DFT results

Ir2ZnSn2 intermetallic in Immm | DFT (r2SCAN) | Zn-site V_zz 13.8 ×10²¹ V/m² | Zn-site field-gradient asymmetry parameter 0.66 | absolute value of eQV_zz/h at the zinc nucleus 40.6 MHz | highest nuclear quadrupole resonance frequency of zinc 11.4 MHz | Sn-site V_zz -7.23 ×10²¹ V/m² | Sn-site field-gradient asymmetry parameter 0.14
Np2BrF6 in C2/m | r2SCAN+U | Br-site V_zz 24.5 ×10²¹ V/m² | Br-site field-gradient asymmetry parameter 0.25 | absolute value of eQV_zz/h at the bromine nucleus 183 MHz | highest nuclear quadrupole resonance frequency of bromine 92.4 MHz
Ba2AlTaO6 (barium aluminum tantalum oxide) in R-3m | DFT (r2SCAN) | Ta-site V_zz -0.99 ×10²¹ V/m² | Ta-site field-gradient asymmetry parameter 0.00 | absolute value of eQV_zz/h at the tantalum nucleus 76.0 MHz | highest nuclear quadrupole resonance frequency of tantalum 16.3 MHz
Tl2InAt3 in Immm | r2SCAN+rVV10 | Tl-site V_zz 0.20 ×10²¹ V/m² | Tl-site field-gradient asymmetry parameter 0.76 | In-site V_zz -0.21 ×10²¹ V/m² | In-site field-gradient asymmetry parameter 0.78 | absolute value of eQV_zz/h at the indium nucleus 3.90 MHz | highest nuclear quadrupole resonance frequency of indium 0.618 MHz